DFT results

1. SrCaCu4O4 [I-4m2]: DFT-PBEsol hole mass (harmonic mean over directions) 0.595 m_e
2. C8H12 [#15], at 2 GPa: DFT (LDA) hole mass (harmonic mean over directions) 4.610 m_e
3. In2SrO4 [#40], -0.75% biaxial strain in the (001) plane: r2SCAN-L hole mass (harmonic mean over directions) 1.247 m_e
4. CrFrS2 [#166]: DFT (r2SCAN) hole mass (harmonic mean over directions) 1.029 m_e, shear modulus (Hill average) 36.15 GPa, Young's modulus (Hill average) 89.41 GPa, elastic constant C11 113.3 GPa, elastic constant C12 29.02 GPa, elastic constant C13 27.65 GPa
5. NiMnF6 [#148]: DFT-PBEsol (remark: doubtful) hole mass (harmonic mean over directions) 8.076 m_e
6. TaK3SeTe3 [#160], -0.5% uniaxial strain along [0001]: DFT (r2SCAN) hole mass (harmonic mean over directions) 0.711 m_e
7. CO2 [#60], at 1 GPa: rev-vdW-DF2 (remark: doubtful) hole mass (harmonic mean over directions) 2.716 m_e
8. ordered KI1.5Br0.5 [#12]: DFT (r2SCAN) (remark: doubtful) hole mass (harmonic mean over directions) 2.062 m_e
9. SnC2N2Se2 [P-1]: r2SCAN+rVV10 hole mass (harmonic mean over directions) 0.640 m_e
10. AlInO3 [#161], -1% biaxial strain in the (0001) plane: DFT (r2SCAN) hole mass (harmonic mean over directions) 2.349 m_e, energy relative to the unstrained cell 3.223 meV/atom, mean in-plane stress, positive in tension -5.141 GPa
11. MgCdHgS3 [C222]: rMS-RPBEl hole mass (harmonic mean over directions) 0.472 m_e, energy relative to the Imm2 order 0.682 meV/atom
12. C18H8B2N4O4 [#2]: HSE06+D3(BJ) (remark: doubtful) hole mass (harmonic mean over directions) 1.294 m_e